{"compound": "low-density non-crystalline InGaZnO4 (mass density 5.53 g/cm³)", "system": "O atom (bonded to 2 In and 1 Ga; to 1 In, 1 Ga and 1 Zn without the defect; 2.53 Å from the defect) at an O vacancy holding one H (charge +1; as H on metal; the missing O was bonded to 2 In and 1 Zn; nearest metals In at 1.9 Å, In at 2.0 Å, In at 3.2 Å, Zn at 3.4 Å and In at 3.4 Å)", "method": "HSE06 on r²SCAN geometries", "remark": "such values missed their lab check; a learned potential made the glass; includes a lasting rearrangement of the glass", "¹⁷O C_Q [MHz]": 6.07}